Calculated properties

Calculations on zinc silicon nitride (R3m) (under 10 GPa) with hybrid DFT (HSE06) yield a calculated Eg of 2.18 eV.

Calculations on VHfCS (P-6m2) (constrained to the HfNbCS lattice) with HISS yield a calculated Eg of 0.00 eV.

Calculations on SnKFI2 (P2_1/m) with PBEsol+D3 yield a calculated Eg of 2.54 eV.

With DFT (LDA), we obtain for MnFeB2 (Imm2) a calculated Eg of 0.00 eV.